Q: What does HSE06 on r2SCAN+rVV10 geometries give for planar-constrained hexagonal h-AlN with 16.7% of the cations replaced by Zn and 16.7% by Zr (clamped to the wurtzite phase's (0001) plane at -1% biaxial strain, one quasi-random Al32Zn8Zr8N48 cell) (remark: this method missed its lab check)?
A: The calculated VBM–CBM gap (counting any defect levels) is 2.02 eV.